First-principles data

Task: estimate the r2SCAN result for an O atom (bonded to 2 Ga and 2 Zn; 2.82 Å from the defect) at an O vacancy holding one H (charge -1; as H on metal; the missing O was bonded to 1 In, 1 Ga and 1 Zn; nearest metals In at 2.0 Å, Zn at 2.0 Å, Ga at 2.0 Å, Ga at 3.0 Å and Zn at 3.7 Å) in underdense amorphous InGaZnO4 of density 4.75 g/cm³ (remark: not checked against measurements; a learned potential made the glass; it may ionize in a larger cell; metals trap two of the electrons, and in HSE06 such forms are almost never as stable as charge +1; without the cell's charged background, about 0.2 eV higher per unit of positive charge; with the core hole its sign may differ).
Answer: O 1s binding energy shift without final-state effects, relative to the O average in the defect-free film 0.06 eV and initial-state O 1s core-level binding energy shift relative to the same atom in the defect-free structure -0.01 eV